{"compound": "monoclinic C16H6F4N2O2", "space_group": "#14", "system": "at 4 GPa", "method": "rVV10", "remark": "without LO-TO splitting", "highest zone-center phonon [cm⁻¹]": 3303}
{"compound": "triclinic C38H40Cl6N6O2S2", "space_group": "#2", "system": "at 2 GPa", "method": "PET-OMAD-S+D3(BJ) (machine-learned potential)", "remark": "without LO-TO splitting", "highest zone-center phonon [cm⁻¹]": 3082}
{"compound": "Sr2TiNbO6", "space_group": "C2/m", "method": "SevenNet-0 (machine-learned potential)", "remark": "without LO-TO splitting", "highest zone-center phonon [cm⁻¹]": 670}
{"compound": "orthorhombic VIrCoNi", "space_group": "#47", "method": "DFT (PBEsol)", "remark": "without LO-TO splitting", "highest zone-center phonon [cm⁻¹]": 256}
{"compound": "tetragonal Ti2TaAl", "space_group": "#123", "method": "EAM (force field)", "remark": "doubtful: it relaxed to a cell whose proportions differ from the given one's by over 8%; without LO-TO splitting", "highest zone-center phonon [cm⁻¹]": 261}
{"compound": "monoclinic NbMo3", "space_group": "#11", "method": "PET-OMat-S (machine-learned potential)", "remark": "without LO-TO splitting", "highest zone-center phonon [cm⁻¹]": 273}
{"compound": "tetragonal Na2CAs2", "space_group": "#139", "method": "DFT (PBEsol)", "remark": "without LO-TO splitting", "highest zone-center phonon [cm⁻¹]": 1039}
{"compound": "rhombohedral W2GaC", "space_group": "#166", "method": "hybrid DFT (HSE06)", "remark": "without LO-TO splitting", "highest zone-center phonon [cm⁻¹]": 696}
{"compound": "hexagonal ScPd6Pb2", "space_group": "#189", "method": "DFT (PBEsol)", "remark": "without LO-TO splitting", "highest zone-center phonon [cm⁻¹]": 254}
{"compound": "orthorhombic CaFeSn2", "space_group": "#63", "method": "PET-OMat-S (machine-learned potential)", "remark": "without LO-TO splitting", "highest zone-center phonon [cm⁻¹]": 237}
{"compound": "tetragonal TaCu2", "space_group": "#139", "method": "EAM (force field)", "remark": "without LO-TO splitting", "highest zone-center phonon [cm⁻¹]": 232}
{"compound": "Y6Al2O", "space_group": "Fm-3m", "method": "MACE-MPA-0 (machine-learned potential)", "remark": "without LO-TO splitting", "highest zone-center phonon [cm⁻¹]": 288}